Calculated properties

Crystal & Space group & Method & Result \\
\hline
rhombohedral CrMo3ZrHf & R3m, No. 160 & DFT (LDA) & atomic volume 16.5 Å³/atom \\
MgGeO3 & R32 & PET-OMat-S (machine-learned potential) & lowest optical phonon frequency at Γ (imaginary shown as negative) 197.0 cm-1; orientation-averaged phonon thermal conductivity at 300 K 11.79 W/(m K); lattice thermal conductivity perpendicular to the c axis at 300 K 10.75 W/(m K); c-axis phonon thermal conductivity κph at T = 300 K 13.87 W/(m K); average lattice thermal conductivity of the isotopically pure crystal at 300 K 12.01 W/(m K) \\